First-principles data

Nb2O5 (100) covered by MgPSe3 (0001) was studied in r2SCAN+rVV10, where its interfacial work of separation equals 0.28 J/m², its shortest nearest-neighbour distance across the interface equals 3.01 Å and its interfacial dipole energy equals -0.13 eV.
Al3Sc(111) on N-ended TaN(10−12) (tungsten carbide structure) was studied in r2SCAN+rVV10 (remark: this method failed its lab check), where its interfacial work of separation equals 2.76 J/m², its work of adhesion (limited to the metal's work of cohesion) equals 2.76 J/m² and its Young contact angle θ_Y equals 33 deg.
Within r2SCAN+rVV10, Fddd TiSi2(111) on P-4m2 AlGaAs2(100) [zincblende (110)] (remark: this method failed a lab check: work of separation) is found to have an interfacial work of separation of 1.05 J/m².
NiAl (110) on a SiC (10−10) (4H structure) substrate was studied in r2SCAN+rVV10 (remark: this method failed its lab check), where its interfacial work of separation equals 2.83 J/m², its work of adhesion (limited to the metal's work of cohesion) equals 2.83 J/m² and its Young contact angle θ_Y equals 65 deg.
Sn (100) on an YF3 (010) (β-YF3 type) substrate was studied in r2SCAN+rVV10 (remark: this method failed a lab check: a work of adhesion's change between two substrates), where its interfacial work of separation equals 0.29 J/m², its work of adhesion (limited to the metal's work of cohesion) equals 0.29 J/m² and its Young contact angle θ_Y equals 121 deg.
Pm-3n V3Sb(110) on F-43m AlP(110) was studied in r2SCAN+rVV10 (remark: this method failed a lab check: work of separation), where its interfacial work of separation equals 3.65 J/m².
Within r2SCAN+rVV10, KH (100) covered by ZnSe (100) is found to have an interfacial work of separation of 0.79 J/m², a shortest nearest-neighbour distance across the interface of 1.69 Å and an interfacial dipole energy of 2.56 eV.
Within r2SCAN+rVV10, Cu2ZnSnSe4 (001) covered by MgS (100) is found to have an interfacial work of separation of 0.45 J/m², a shortest nearest-neighbour distance across the interface of 2.39 Å and an interfacial dipole energy of -0.59 eV.